Computed values

Task: estimate the HSE06 on r2SCAN geometries result for an O atom (bonded to 3 In at 2.09 to 2.12 Å) in a-InGaZnO$_4$ model prepared by cooling at 3 K/ps (defect-free, quenched sample 5) (remark: such values missed their lab check; a learned potential made the glass).
Answer: ¹⁷O C_Q 4.77 MHz